Computed values

Within MACE-MPA-0 (machine-learned potential), MgCdZn4O6 (P3) (+3% biaxial strain in the (0001) plane, other dimensions held) is found to have an E_strain of 17.64 meV/atom and an average in-plane normal stress (+ tensile, − compressive) of 6.819 GPa.
Within PET-OMAD-S (machine-learned potential), ordered Cd0.5Hg0.5Te0.75S0.25 (#1) (-3% uniaxial strain along [001]) is found to have an E_strain of 1.694 meV/atom and a longitudinal stress in uniaxial tension (+) or compression (−) of -0.558 GPa.
Within PET-OMAD-S (machine-learned potential), W3Pd2 (#139) (+1% biaxial strain in the (110) plane) is found to have an E_strain of 0.797 meV/atom and an average in-plane normal stress (+ tensile, − compressive) of 0.743 GPa.
Within PBEsol, NaC9H7O7 (P-1) (-1% uniaxial strain along [001]) is found to have an E_strain of 0.109 meV/atom and a longitudinal stress in uniaxial tension (+) or compression (−) of -0.332 GPa.
Within rev-vdW-DF2, AuAsS (Pca21) (+3% biaxial strain in the (001) plane) is found to have an E_strain of 12.01 meV/atom and an average in-plane normal stress (+ tensile, − compressive) of 2.810 GPa.
VFe8 (#139) (+1.5% biaxial strain in the (001) plane) was studied in MACE-MPA-0 (machine-learned potential), where its E_strain equals 4.423 meV/atom and its average in-plane normal stress (+ tensile, − compressive) equals 3.939 GPa.
Ta2Si (#140) (+2.4% uniaxial strain along [110], other dimensions held) was studied in MACE-MPA-0 (machine-learned potential), where its E_strain equals 11.85 meV/atom and its longitudinal stress in uniaxial tension (+) or compression (−) equals 9.380 GPa.
Au7AgCuSn3 (Imm2) (+2.4% uniaxial strain along [010], other dimensions held) was studied in MACE-MPA-0 (machine-learned potential), where its E_strain equals 3.215 meV/atom and its longitudinal stress in uniaxial tension (+) or compression (−) equals 2.181 GPa.
mixed-valence perovskite CsAuBr3 (-0.8% biaxial strain in the (001) plane) was studied in PBEsol, where its E_strain equals 0.798 meV/atom and its average in-plane normal stress (+ tensile, − compressive) equals -0.443 GPa.
Within r²SCAN, Ba4PbSeI2 (#10) (-1.5% biaxial strain in the (001) plane) is found to have an E_strain of 2.744 meV/atom and an average in-plane normal stress (+ tensile, − compressive) of -0.610 GPa.
In6P4AsSb (#156) (-1% biaxial strain in the (0001) plane) was studied in PBEsol, where its E_strain equals 2.125 meV/atom and its average in-plane normal stress (+ tensile, − compressive) equals -1.256 GPa.
chalcopyrite AgAlS2 (#122) (-1% biaxial strain in the (100) plane) was studied in BEEF-vdW, where its E_strain equals 0.926 meV/atom and its average in-plane normal stress (+ tensile, − compressive) equals -0.642 GPa.